DFT results

According to r2SCAN+rVV10, a shorted capacitor of wurtzite Al0.67Sc0.33N (0001) on Pt(111) and under Zr-ended ZrN(111) (8 cation planes thick, ordered alloy with zigzag chains of the rarer cation, fcc Pt and rock-salt ZrN strained to fit the film, abrupt single-domain model, polarized toward the top interface, planes counted from the interface that the polarization points away from) (remark: not checked against measurements) has an out-of-plane polar displacement of cations relative to anions in cation layer 7 of 0.45 Å and an out-of-plane polar displacement of cations relative to anions in cation layer 8 of 0.42 Å.
According to r2SCAN+rVV10, a shorted capacitor of wurtzite AlN (0001) on Pt(111) and under Ti-ended TiN(111) (8 cation planes thick, fcc Pt and rock-salt TiN strained to fit the film, abrupt single-domain model, polarized toward the top interface, planes counted from the interface that the polarization points away from) (remark: not checked against measurements; an electrode reconstructed) has an out-of-plane polar displacement of cations relative to anions in cation layer 7 of 0.57 Å and an out-of-plane polar displacement of cations relative to anions in cation layer 8 of 0.61 Å.
According to r2SCAN+rVV10, a shorted capacitor of wurtzite Al0.67Sc0.33N (0001) on Mo(110) and under Ti-ended TiN(111) (8 cation planes thick, ordered alloy with zigzag chains of the rarer cation, bcc Mo and rock-salt TiN strained to fit the film, abrupt single-domain model, polarized toward the top interface, planes counted from the interface that the polarization points away from) (remark: not checked against measurements; the top electrode is strained by up to 5.6%) has an out-of-plane polar displacement of cations relative to anions in cation layer 7 of 0.52 Å and an out-of-plane polar displacement of cations relative to anions in cation layer 8 of 0.55 Å.
At the r2SCAN+rVV10 level, an orthorhombic (Pca2_1) Hf0.5Zr0.5O2(001) ferroelectric capacitor with O-terminated RuO2(100) electrodes at zero bias (8 cation planes thick, ordered alloy, rutile RuO2 strained to fit the film, abrupt single-domain model, polarization counted from cubic fluorite, with 1 O added for each outermost cation at its top interface, polarized away from the top interface, planes counted from the interface that the polarization points away from) (remark: not checked against measurements) shows an out-of-plane polar displacement of cations relative to anions in cation layer 7 of 0.18 Å.